Simulation summary

Task: estimate the PBEsol result for cubic intermetallic SrNbOsGa (F$\bar{4}$3m, No. 216) (remark: doubtful: the cell is unstable against strain in DFT).
Answer: elastic constant C$_{11}$ 193.2 GPa, elastic constant C$_{12}$ 110.4 GPa and elastic constant C$_{44}$ -12.76 GPa

Q: What does optPBE-vdW give for CdGaSn2 (P4/mmm)?
A: The elastic constant C$_{11}$ is 47.34 GPa, the elastic constant C$_{12}$ is 42.58 GPa, the elastic constant C$_{13}$ is 39.96 GPa, the elastic constant C$_{33}$ is 42.48 GPa and the elastic constant C$_{44}$ is 4.08 GPa.

Q: What does PBEsol give for rhombohedral CaCd$_{2}$ZnSe$_{4}$ (calcium cadmium zinc selenide) (R3m, No. 160) (remark: doubtful: the cell is unstable against strain in DFT)?
A: The elastic constant C$_{11}$ is 63.90 GPa, the elastic constant C$_{12}$ is 40.36 GPa, the elastic constant C$_{13}$ is 34.60 GPa, the elastic constant C$_{33}$ is 82.83 GPa and the elastic constant C$_{44}$ is -7.13 GPa.

Task: estimate the PET-OMAD-S (machine-learned potential) result for rhombohedral Au$_{2}$GeSb (R$\bar{3}$m, No. 166) (remark: doubtful: it relaxed to a cell whose proportions differ from the given one's by over 8%).
Answer: elastic constant C$_{11}$ 131.8 GPa, elastic constant C$_{12}$ 86.69 GPa, elastic constant C$_{13}$ 84.60 GPa, elastic constant C$_{33}$ 100.1 GPa and elastic constant C$_{44}$ 26.89 GPa

Task: estimate the LDA result for trigonal MnTe$_{2}$ (manganese telluride) (P$\bar{3}$m1, No. 164).
Answer: elastic constant C$_{11}$ 84.71 GPa, elastic constant C$_{12}$ 24.39 GPa, elastic constant C$_{13}$ 32.44 GPa, elastic constant C$_{33}$ 56.86 GPa, elastic constant C$_{44}$ 17.83 GPa and Poisson's ratio ν$_{H}$ in the Hill approximation 0.307

Q: What does PBEsol give for tetragonal NaMg$_{4}$PAs$_{2}$ (P4/mmm, No. 123) (remark: doubtful: the cell is unstable against strain in DFT)?
A: The elastic constant C$_{11}$ is 88.33 GPa, the elastic constant C$_{12}$ is 15.19 GPa, the elastic constant C$_{13}$ is 8.54 GPa, the elastic constant C$_{33}$ is 51.57 GPa and the elastic constant C$_{44}$ is -14.19 GPa.

Q: What does rigid-ion Morse (force field) give for tetragonal BaMgO$_{2}$ (barium magnesium oxide) (P4/nmm, No. 129) (remark: doubtful: the cell is unstable against strain in DFT)?
A: The elastic constant C$_{11}$ is 119.2 GPa, the elastic constant C$_{12}$ is 133.8 GPa, the elastic constant C$_{13}$ is 30.08 GPa, the elastic constant C$_{33}$ is 163.3 GPa and the elastic constant C$_{44}$ is 25.25 GPa.

Task: estimate the HSE06 result for Hf3GeSn2 (P3m1) (remark: doubtful: the cell is unstable against strain in DFT).
Answer: elastic constant C$_{11}$ 90.83 GPa, elastic constant C$_{12}$ 57.68 GPa, elastic constant C$_{13}$ 74.83 GPa, elastic constant C$_{33}$ 176.8 GPa and elastic constant C$_{44}$ -426.6 GPa

Q: What does PBEsol give for tetragonal NiAg$_{2}$Si (nickel silver silicide) (I$\bar{4}$m2, No. 119) (remark: doubtful: the cell is unstable against strain in DFT)?
A: The elastic constant C$_{11}$ is -215.9 GPa, the elastic constant C$_{12}$ is 511.1 GPa, the elastic constant C$_{13}$ is 145.2 GPa, the elastic constant C$_{33}$ is 168.8 GPa and the elastic constant C$_{44}$ is 20.59 GPa.

Task: estimate the PET-OMat-S (machine-learned potential) result for RuCu2Ag (F-43m) (remark: doubtful: the cell is unstable against strain in DFT).
Answer: elastic constant C$_{11}$ 133.8 GPa, elastic constant C$_{12}$ 150.4 GPa and elastic constant C$_{44}$ 63.67 GPa

Q: What does PET-MAD-S 1.6+D3(BJ) (machine-learned potential) give for tetragonal NaHgSbS$_{4}$ (I$\bar{4}$, No. 82)?
A: The elastic constant C$_{11}$ is 27.32 GPa, the elastic constant C$_{12}$ is 21.83 GPa, the elastic constant C$_{13}$ is 15.83 GPa, the elastic constant C$_{33}$ is 17.92 GPa and the elastic constant C$_{44}$ is 5.75 GPa.

Q: What does PET-OMat-S (machine-learned potential) give for trigonal In$_{4}$B$_{2}$As$_{3}$Sb$_{3}$ (P3m1, No. 156)?
A: The elastic constant C$_{11}$ is 41.27 GPa, the elastic constant C$_{12}$ is 41.44 GPa, the elastic constant C$_{13}$ is 40.04 GPa, the elastic constant C$_{33}$ is 105.4 GPa and the elastic constant C$_{44}$ is 18.50 GPa.

Q: What does PBEsol give for trigonal BaZnCu$_{2}$P$_{2}$ (barium zinc copper phosphide) (P$\bar{3}$m1, No. 164) (remark: doubtful: the cell is unstable against strain in DFT)?
A: The elastic constant C$_{11}$ is 156.9 GPa, the elastic constant C$_{12}$ is 74.18 GPa, the elastic constant C$_{13}$ is 50.33 GPa, the elastic constant C$_{33}$ is 143.1 GPa and the elastic constant C$_{44}$ is -48.64 GPa.

Task: estimate the PET-OMat-S (machine-learned potential) result for tetragonal intermetallic CaMgIn (P4/nmm, No. 129).
Answer: elastic constant C$_{11}$ 37.09 GPa, elastic constant C$_{12}$ 38.09 GPa, elastic constant C$_{13}$ 22.47 GPa, elastic constant C$_{33}$ 55.41 GPa and elastic constant C$_{44}$ 19.89 GPa

Task: estimate the PBEsol result for tetragonal Sc$_{2}$TaNbGe$_{2}$ (scandium tantalum niobium germanide) (P$\bar{4}$m2, No. 115) (remark: doubtful: the cell is unstable against strain in DFT).
Answer: elastic constant C$_{11}$ 112.5 GPa, elastic constant C$_{12}$ 180.2 GPa, elastic constant C$_{13}$ 74.60 GPa, elastic constant C$_{33}$ 248.7 GPa and elastic constant C$_{44}$ 65.78 GPa

Q: What does SevenNet-l3i5 (machine-learned potential) give for rhombohedral CaHgSe$_{2}$ (calcium mercury selenide) (R$\bar{3}$m, No. 166) (remark: doubtful: the cell is unstable against strain in DFT)?
A: The elastic constant C$_{11}$ is 60.77 GPa, the elastic constant C$_{12}$ is 64.52 GPa, the elastic constant C$_{13}$ is 41.33 GPa, the elastic constant C$_{33}$ is 76.71 GPa and the elastic constant C$_{44}$ is -10.25 GPa.